Calculations on Ru at the Cu(111)/h-BN interface (coherent, 2 BN layers) (one solute atom per 0.66 nm², matched at 1:1 surface cells, rotated by 0°, BN strained by 0.7% and 0.7%) with r2SCAN+rVV10 (remark: not checked against measurements; an idealized interface, with no sites tried inside the BN; includes a transfer of charge that parted faces wouldn't have) yield a free-surface segregation energy from a substitutional site in bulk Cu (negative if bound) (solute on the BN fracture surface) of 4.68 eV.

Calculations on interfacial Zr at coincident Cu(111)/3C-SiC(-1-1-1) (C-terminated) (one solute atom per 0.72 nm², matched at 13:9 surface cells, rotated by 13.9°, SiC strained by -1.4% and -1.4%) with r²SCAN (remark: not checked against measurements; an idealized interface, with no sites tried inside the SiC) yield a free-surface segregation energy from a substitutional site in bulk Cu (negative if bound) (solute on the Cu fracture surface) of -0.39 eV.

Calculations on Ta at the Σ5 (001) twist boundary in face-centred cubic Cu (one solute atom per 0.64 nm²) with r²SCAN (remark: not checked against measurements) yield a free-surface segregation energy from a substitutional site in bulk Cu (negative if bound) (solute at its most stable site on either fracture surface) of -0.17 eV.

With r2SCAN+rVV10, we obtain for Ge at the coincidence interface of Cu(111) with two sheets of graphene (one solute atom per 0.66 nm², matched at 12:13 surface cells, rotated by 16.1°, graphene strained by -1.5% and -1.5%) (remark: not checked against measurements; an idealized interface, with no sites tried inside the graphene) a free-surface segregation energy from a substitutional site in bulk Cu (negative if bound) (solute on the Cu fracture surface) of -0.85 eV.